Formula; Case; Theory; Remark; Result
Cu2O(100) with 5.6 bridging OH per nm² (a model of copper's native oxide); "H2O adsorbed on a full inhibitor layer of bis(dimethylamino)dimethylsilane (bound by SiMe2(NMe2)2 + H* → SiC4H12N* + C2H7N; 1.4 per nm²), 1.43 nm² cell"; optB88-vdW//r2SCAN+rVV10; r2SCAN+rVV10 missed its lab check on layers' densities and losses; molecular adsorption energy (negative if bound) -0.59 eV
isolated neutral Ni–W atom pair; lowest of the calculated electronic states; scalar-relativistic r2SCAN; -; "highest occupied orbital energy (0.8 Å apart) -4.78 eV; highest occupied orbital energy (0.9 Å apart) -4.64 eV; highest occupied orbital energy (1 Å apart) -4.53 eV; highest occupied orbital energy (1.1 Å apart) -4.40 eV; highest occupied orbital energy (1.2 Å apart) -4.22 eV; highest occupied orbital energy (1.3 Å apart) -4.00 eV"
amorphous HfO₂ with 6.7 OH/nm²; "reaction Hf(NMe2)4 → HfC8H24N4(H)* (in which the surface's O-H bond parts, with what it took from the surface in brackets; Hf(NMe2)4 = tetrakis(dimethylamido)hafnium) at a full inhibitor layer of 1,2,4-triazole (bound by triazole + OH* → C2H2N3* + H2O; 4.2 per nm²), 1.19 nm² of surface per supercell"; HSE06-D3(BJ)//r2SCAN+rVV10; "not checked against measurements; one patch of a glass that a learned potential made"; "transition-state energy (relative to the separated reactants) -0.67 eV; activation barrier (from the adsorbed state) 0.64 eV; shift of the transition-state energy by the inhibitor (inhibited less uninhibited surface, each at its best site) 1.80 eV; reaction energy (from the separated reactants to the adsorbed products) -1.99 eV"
Li atom inserted into amorphous MgAl₂O₄; midgap Fermi level; DFT-r2SCAN; "not checked against measurements; a learned potential made the glass"; most stable charge state 1 e
bare tungsten(110); "bis(tert-butylimido)bis(dimethylamido)molybdenum adsorbed on a full inhibitor layer of butanethiol (bound by BuSH → C4H9* + S* + ½ H2; 2.7 per nm²), 1.48 nm² of surface per supercell"; transition-state theory on r2SCAN+rVV10; "not checked against measurements; the inhibitors move aside, over an unknown barrier; with estimated vibrations"; "Arrhenius activation energy of molecular desorption (250 °C) 0.77 eV; log10 of the prefactor of molecular desorption in s⁻¹ (250 °C) 19.7; log10 of the rate constant of molecular desorption in s⁻¹ (150 °C) 10.5; log10 of the rate constant of molecular desorption in s⁻¹ (250 °C) 12.3"
gaseous ScF; name: scandium monofluoride; binary-encounter-Bethe (BEB) theory on Hartree-Fock orbitals with an ωB97M-V threshold; "not checked against measurements; its ionization threshold is unsure; Hartree-Fock's electronic state may differ from DFT's; spin-contaminated"; "peak total electron-impact ionization cross section 5.18 Å²; electron energy at the peak of the ionization cross section 67 eV"
perovskite BaTiO3 with 6 Zr for Ti in 8 formula units; one quasi-random cell, stress-free, space group P4mm; DD-PBE0 on r2SCAN+rVV10 geometries; "not checked against measurements; its symmetry isn't settled"; calculated band gap 4.5 eV
gas-phase reaction Ru(CO)4 → Ru(CO)3 + CO; -; a collision-limit estimate on r2SCAN-D4//PBE0-D3(BJ); not checked against measurements; "log10 of an upper bound on the high-pressure rate constant in s⁻¹ (200 °C) -1.7; log10 of an upper bound on the high-pressure rate constant in s⁻¹ (300 °C) 1.8; log10 of an upper bound on the high-pressure rate constant in s⁻¹ (400 °C) 4.2"
gaseous Zn(OH); name: hydroxozinc; PBE0-D3(BJ)//ωB97X-D3(BJ); not checked against measurements; "vertical ionization energy 8.78 eV; adiabatic ionization energy 8.72 eV; vertical electron affinity 1.37 eV; adiabatic electron affinity 1.47 eV; anion vertical detachment energy 1.58 eV"
[Ce(OH)(H₂O)₈]²⁺ dissolved in water; capped square antiprismatic, doublet; B3LYP-D4/C-PCM with 12 explicit outer waters; -; "mean bond length from Ce to hydroxide 2.443 Å; mean bond length from Ce to water 2.665 Å; number of hydrogen bonds donated to the outer waters 15; number of hydrogen bonds accepted from the outer waters 7"
Al_Ni substitutional defect at the (011) twin boundary in MnP-type NiSi; most energetically favourable site, 1 impurity atom per 0.66 nm²; DFT-r2SCAN; -; "shortest Al-Si distance from the solute 2.49 Å; shortest Al-Ni distance from the solute 2.50 Å; Bader charge of the Al solute 2.09 e; Voronoi volume of the Al solute 13.5 Å³"
bare TiN(100); reaction SiMe3(NEt2) → SiMe3* + NEt2* (SiMe3(NEt2) = (diethylamino)trimethylsilane), 1.16 nm² cell; optB88-vdW//r2SCAN+rVV10; r2SCAN+rVV10 missed its lab check on barriers; "activation barrier (from the adsorbed state) 1.47 eV; transition-state energy (relative to the separated reactants) 0.47 eV"
SiO₂(101) surface (α-cristobalite) bearing 4.9 OH/nm² as single silanols; "reaction O-Si(nPr)Cl2* + H2O → O-Si(nPr)Cl(OH)* + HCl (co-reactant's ligand exchange; following O-H* + Si(nPr)Cl3 → O-Si(nPr)Cl2* + HCl; the grafted Si is bonded to one O of the surface), slab model with a 1.63 nm² lateral cell"; HSE06-D3(BJ)//r2SCAN+rVV10; r2SCAN+rVV10 missed its lab check on barriers; "activation barrier (from the adsorbed state) 0.67 eV; transition-state energy (relative to the separated reactants) 0.10 eV; reverse barrier (from the adsorbed products) 0.86 eV; overall barrier (largest rise from any state to a later one, desorption included) 0.67 eV"
gas-phase reaction WCl5 + Si(OH)(OSiH3)3 → W(OSi(OSiH3)3)Cl4 + HCl; "second reactant: a molecular model of a lone silanol; surface modeled: silica"; r2SCAN-D4//ωB97X-D3(BJ); "not checked against measurements; strong spin-orbit coupling is left out"; reaction enthalpy at 298 K -43.5 kJ/mol
the gas-phase reaction SnCl4(py) → SnCl4 + pyridine; py: pyridine; r2SCAN-D4//PBE0-D3(BJ); not checked against measurements; bond dissociation enthalpy at 298 K 66.9 kJ/mol
Al-doped InGaZnO₄ (R3m, 25% of Ga sites substituted, 3.1×10²¹ cm⁻³); crystal with Ga and Zn in separate layers, periodic array of neutral dopants, at the undoped r2SCAN lattice, site symmetry 3m; DFT-r2SCAN; not checked against measurements; "mean nearest-neighbor distance of Al 1.873 Å; shortest nearest-neighbor distance of Al 1.850 Å; longest nearest-neighbor distance of Al 1.914 Å; displacement of Al from the lattice site 0.01 Å; mean nearest-neighbor distance of the replaced atom in the undoped host 1.932 Å"
polar orthorhombic (Pca21) Hf0.5Zr0.5O2 with Sc on 6.25% of the cation sites and compensating vacancies on 1.56% of the O sites; clamped to the polar phase's (001) plane at -2% biaxial strain, in its own lowest orientation, one quasi-random Hf15Zr15Sc2O63 cell; HSE06 on r2SCAN+rVV10 geometries; not checked against measurements; "highest filled level relative to the polar Pca21 film's (aligned at the anions) -0.08 eV; lowest empty level relative to the polar Pca21 film's (aligned at the anions) -0.05 eV"
gas-phase reaction Pd(PF3)2 → Pd(PF3) + PF3; -; a collision-limit estimate on r2SCAN-D4//PBE0-D3(BJ); not checked against measurements; "log10 of an upper bound on the high-pressure rate constant in s⁻¹ (200 °C) 1.9; log10 of an upper bound on the high-pressure rate constant in s⁻¹ (300 °C) 4.6; log10 of an upper bound on the high-pressure rate constant in s⁻¹ (400 °C) 6.6"
isolated neutral Al–Pb atom pair; lowest-energy spin-unrestricted solution found; scalar-relativistic r2SCAN; -; "expectation value of S² (0.6 Å apart) 0.76; expectation value of S² (0.7 Å apart) 0.77; expectation value of S² (0.8 Å apart) 0.75; expectation value of S² (0.9 Å apart) 0.76; expectation value of S² (1 Å apart) 0.76; expectation value of S² (1.1 Å apart) 0.76"
strontium-doped ZrO₂ in the polar Pca2_1 phase, Sr on 3.12% of cation sites with compensating V_O on 1.56% of O sites; fully relaxed, one Zr₃₁SrO₆₃ SQS, lowest unconstrained polarization switching pathway found for 32 f.u.; r2SCAN+rVV10; the saddle is unconfirmed; "volume per cation site (at the transition state) 34.16 Å³; calculated band gap (at the transition state) 4.4 eV"
a-Si:H with C_H = 10 at.% (simulation cell: H₁₂Si₁₀₈); one CO molecule, saddle-point configuration in one cell's bottleneck window, ringed by 11 Si atoms, centered 1.27 Å from the nearest glass atom before guest insertion, minimum guest–host separation 2.22 Å (C–H); r2SCAN+rVV10; "a learned potential made the glass; for the intact gas, which may also react with the glass; the gas is partly an ion, which semilocal DFT favours"; "Bader charge of the molecule -0.36 e; bond length in the molecule 1.168 Å; largest displacement of an atom of the glass 0.94 Å; strain energy of the glass 0.86 eV"
O₃ on bare beta-Si₃N₄(0001); intact molecule, surface coverage 0.67 nm^-2; ωB97M-V//r2SCAN+rVV10; "not checked against measurements; the surface is metastable, as it has a lower form; at best metastable, as a reacted form is lower in r2SCAN+rVV10"; adsorption energy (negative if bound) -3.16 eV
amorphous InGaZnO₄ with a low mass density of 5.53 g cm⁻³; "Zn atom (bonded to 5 O; 2.72 Å from the defect) at interstitial H (charge -1; as H on metal; nearest metals Zn at 1.7 Å, Zn at 1.9 Å, Zn at 2.1 Å, Ga at 2.7 Å and Zn at 2.7 Å)"; DFT-r2SCAN; "not checked against measurements; a learned potential made the glass; usually not the lowest form at this charge; without the cell's charged background, about 0.2 eV higher per unit of positive charge; with the core hole its sign may differ"; "initial-state Zn 1s binding-energy shift (relative to its element's mean in the defect-free film) -0.80 eV; initial-state Zn 1s binding-energy shift (relative to the same atom without the defect) -0.10 eV"
CH₃CCH(ads) → CH₂CCH(ads) + H(ads) on Si-terminated PtSi(011) (axes b < a < c); -; r2SCAN+rVV10//rev-vdW-DF2; "the same calculation in rev-vdW-DF2 missed its lab check; no saddle, as the path falls straight to the products"; "energy of the proposed path's top above the adsorbed reactant 1.54 eV; energy of the proposed path's top relative to the gas-phase reactant -1.00 eV"
zincblende silicon carbide; C-site B, 3C polytype, charge +1, spin 1, about C3v symmetry, nucleus: C with 4 Si at 1.88 to 1.89 Å, 6.16 Å from the atom with the most spin, mean of 6 alike; r2SCAN on HSE06 geometries; the ground state is unsure; net spin on the atom (in its Voronoi cell) 0.020 electrons
amorphous In-Ga-Zn-O (In:Ga:Zn = 5:1:6); "In atom (bonded to 5 O; 3.37 Å from the defect) at interstitial H (charge -1; as H on metal; nearest metals In at 1.8 Å, Zn at 2.2 Å, Zn at 2.5 Å, Zn at 3.2 Å and In at 3.3 Å)"; DFT-r2SCAN; "such values missed their lab check, which had only other elements; a learned potential made the glass; usually not the lowest form at this charge"; "quadrupole coupling C_Q of ¹¹⁵In 216 MHz; field-gradient asymmetry η 0.65"
amorphous oxide of In and Zn in the atomic ratio 1:3; Zn atom (bonded to 4 O at 1.98 to 2.15 Å), pristine structure from quench run 1; LAK on r2SCAN geometries; "such values missed their lab check; a learned potential made the glass"; quadrupole coupling C_Q of ⁶⁷Zn 17.2 MHz
isolated neutral Br–Hf atom pair; lowest electronic state located, positive if the negative end points away from Hf; scalar-relativistic r2SCAN; -; "dipole moment (0.35 Å apart) -0.43 D; dipole moment (0.4 Å apart) 1.71 D; dipole moment (0.45 Å apart) 3.90 D; dipole moment (0.5 Å apart) -1.63 D; dipole moment (0.6 Å apart) -1.75 D; dipole moment (0.7 Å apart) -2.06 D"
reaction Ir(EtCp)(chd)(g) + 13/2 N2H4(g) → Ir(s) + 13 HCN(g) + 15 H2(g); chd: 1,3-cyclohexadiene; ωB97M(2) with measured sublimation enthalpies; the same calculation in ωB97M-V missed its lab check; reaction enthalpy at 298 K 10.63 eV
aqueous [SbF₄(H₂O)]⁻ ion; square pyramidal, singlet; B3LYP-D4/C-PCM with 12 explicit outer waters; -; "mean bond length from Sb to F 2.095 Å; mean bond length from Sb to water 2.489 Å; number of hydrogen bonds donated to the outer waters 2; number of hydrogen bonds accepted from the outer waters 8"
stepped silicon (001)-(2×1) surface, nonrebonded SB edge structure, all other surface sites capped by H; reaction Br* + H* → HBr(g) (recombinative desorption) at two neighbouring atoms of a step's edge (Si-Br and Ge-H), slab model with a 4.73 nm² lateral cell; HSE06-D3(BJ)//r2SCAN+rVV10; "r2SCAN+rVV10 missed its lab check on barriers; a spin crossing wasn't calculated; a state with two lone dangling bonds may have a lower, spin-polarized form; its electronic state is in doubt; no saddle was found"; activation barrier 2.97 eV
an adatom of Al on free-standing monolayer 2H-MoTe2; -; DFT-HSE06; "the defect holds the carrier little better than the perfect sheet does; such values missed their lab check"; "transition level above valence band (0/-1) 1.46 eV; transition level below conduction band (0/-1) 0.11 eV; transition level relative to the vacuum level (0/-1) -3.76 eV"